* (110)-oriented zinc-blende GaSb surface, 6.5-Å-thick slab: DFT (PBEsol) work function φ 4.65 eV; vs experimental value: work function 4.76 eV (single crystal, (110) face, p-type)
* (001)-oriented orthorhombic NiSi surface (space group #59), 4.7-Å-thick slab: DFT (PBE) work function φ 4.49 eV; vs experimental value: NiSi (Pnma): work function 4.84 eV
* (110)-oriented tetragonal ZrTaC$_{2}$ surface (space group #123), 9.2-Å-thick slab: DFT (PBEsol) work function φ 3.56 eV
* TaC, (001) surface slab, ~11 Å thick, outermost Ta replaced by Nb: r2SCAN meta-GGA work function φ 3.54 eV
* (100)-oriented monoclinic WTi$_{5}$C$_{6}$ surface (space group #12), 6.4-Å-thick slab: DFT (PBE) work function φ 4.04 eV
* (10$\bar{1}$0)-oriented rhombohedral HfTaC$_{2}$ surface (space group #166), 3.7-Å-thick slab: DFT (PBEsol) work function φ 3.34 eV
* (100)-oriented monoclinic ordered CoGe$_{0.5}$Si$_{0.5}$ surface (space group #4), 13.4-Å-thick slab: DFT (PBE) work function φ 4.50 eV
* As, (11$\bar{2}$0) surface slab, ~10 Å thick, outermost As replaced by P: r²SCAN+rVV10 (remark: doubtful) work function φ 5.15 eV
* (100)-oriented orthorhombic AgCu$_{2}$Sn surface (space group #31), 6.7-Å-thick slab: DFT (PBEsol) work function φ 4.63 eV
* (100)-oriented orthorhombic Au$_{3}$Bi surface (space group #59), 4.6-Å-thick slab: DFT (PBE) work function φ 4.95 eV
* HfO$_{2}$, (100) surface slab, ~7 Å thick, outermost O replaced by Se: PW91 (remark: doubtful) work function φ 3.73 eV
* Be$_{3}$ZnO$_{4}$, (010) surface slab, ≈10-Å-thick layer, indices in the ordered crystal's lattice basis: DFT-LDA work function φ 4.95 eV
* Ti3CN2 (space group Immm), (001) surface, 9.0 Å film: DFT (PBEsol) work function φ 3.09 eV
* (110)-oriented tetragonal MoGeSi surface (space group #107), 11.5-Å-thick slab: DFT (PBEsol) work function φ 4.27 eV
* FeTaSe4 (space group Cm), sheet, 2 layers: optB88-vdW (remark: doubtful) work function φ 5.09 eV
* Nb3SnS8, sheet: DFT (PBEsol) work function φ 5.43 eV
* Ni3Cd2Sn2 (space group C2/m), (110) surface, 8.0 Å film: DFT (PBE) work function φ 4.05 eV
* (100)-oriented orthorhombic Cu$_{2}$GeTe$_{3}$ surface (space group #44), 6.4-Å-thick slab: DFT (PBEsol) work function φ 5.06 eV
* YTaSi2 (space group Pmc21), (010) surface, 10.6 Å film: RPBE work function φ 3.11 eV
* (111)-oriented fluorite-type CoSi$_{2}$ surface, 12.3-Å-thick slab: DFT (PBE) work function φ 4.92 eV; vs experimental value: CoSi2 (Fm-3m): work function 4.55 eV (polycrystal)
* (010)-oriented orthorhombic Fe$_{2}$Ni surface (space group #71), 6.8-Å-thick slab: r2SCAN meta-GGA work function φ 4.37 eV
* (010)-oriented orthorhombic WTiO$_{4}$ surface (space group #65), 13.7-Å-thick slab: r2SCAN meta-GGA work function φ 4.69 eV
* tetragonal Nd1 Rh2 Si2(100) surface (space group I4/mmm), 4.0 Å thick: DFT (PBE) work function φ 3.80 eV
* (0001)-oriented hcp Cu surface, 6.2-Å-thick slab: DFT (PBEsol) work function φ 4.85 eV; vs experimental value: Cu (fcc, Fm-3m): work function 4.65 eV (polycrystal, photoelectric)